{"formula": "trigonal ordered W0.5Mo0.5Se1.5Te0.5", "sg": "P3m1", "case": "substitutional Nb on the Mo site (next to 6 Se), substituted fraction x = 1/6", "xc": "PBE0", "computed largest energy gap near the Fermi level [eV]": 0.937, "computed energy separation between the highest filled and lowest empty states [eV]": 0.000}